At the r²SCAN level, ScNi7O12 (No. 204) shows a computed band-gap energy of 0.00 eV.